DFT results

At the r2SCAN meta-GGA level, LaCoAl5 in P4/mmm, no. 123 (at a pressure of 6 GPa) shows a computed energy gap of 0.00 eV.
According to r2SCAN meta-GGA, YMoGa in P4/nmm has a crystal density of 6.966 g/cm3, a mean nearest-neighbour (NN) spacing of 2.772 Å, an a-axis length of 3.903 Å, a lattice parameter c of 7.967 Å and a mean Ga-site bond distance (CN = 9) of 2.862 Å.
At the DFT (PBEsol) level, ScAsS2 in P1, no. 1 (remark: doubtful) shows a direction-averaged optical dielectric constant of 9.235 and a long-wavelength refractive index n∞ averaged over polarisation directions of 3.039.
According to r2SCAN+rVV10, RhAl3 in P63/mmc, no. 194 has a volume of 15.1 Å3/atom.
According to SevenNet-l3i5+D3(BJ) (machine-learned potential), Cd6S2Te3Se in P1, no. 1 has a Hill-averaged shear modulus GH of 12.03 GPa, a Young's modulus E in the Hill approximation of 33.26 GPa, a Hill-averaged Poisson ratio of 0.382, a polycrystalline P-wave velocity of 3.385 km/s, a transverse wave speed cT in a polycrystalline solid of 1.480 km/s and a Debye temperature derived from elastic moduli of 159.7 K.
According to HSE06 hybrid DFT, ordered Zr0.5Ti0.5Sb in R-3m, no. 166 has a density of states within about 0.2 eV of the Fermi energy of 0.696 states/eV per atom and a mean Fermi speed of 4.204 10⁵ m/s.
According to HSE06 hybrid DFT, costibite (CoSbS) (remark: doubtful: it includes the strain energy of another functional's geometry) has an E_form of -0.37 eV per atom.
At the HSEsol+SOC level, Pb4S3SeTe4 in P3m1 shows a computed energy gap of 0.00 eV.